- tetragonal intermetallic BaPtGaSn₂ in I4mm: DFT-r2SCAN product of resistivity and electron mean free path along the c direction 20.48 10⁻¹⁶ Ω m²